Within r²SCAN, ZnO, doped with 10^15 cm⁻³ Li, grown at 1050 °C with anion share 0.87 is found to have a Fermi level at 300 K of 0.294 eV, an acceptor level of 0.234 eV, a log10 of the solubility per cm³ of 20.86 and a supersaturation of -2.01 eV.
cubic GaN, doped with 10^15 cm⁻³ Mg, grown at 1020 °C with anion share 1 and 10^−2 bar of hydrogen, annealed at 975 °C was studied in r²SCAN (remark: hydrogen from H2 or its compound with the anion, whichever gives it the lower chemical potential), where its Fermi level at 300 K equals 0.297 eV and its acceptor level equals 0.127 eV.
Within r²SCAN, aluminum-doped GeO₂ with a dopant concentration of 10^15 cm⁻³, annealed at 1000 °C after growth at 1050 °C, an anion share of 1 and a hydrogen partial pressure of 10^0 bar (remark: hydrogen from H2 or its compound with the anion, whichever gives it the lower chemical potential) is found to have a Fermi level at 300 K of 0.275 eV, an acceptor level of 0.112 eV, a log10 of the solubility per cm³ of 20.54 and a supersaturation of -2.42 eV.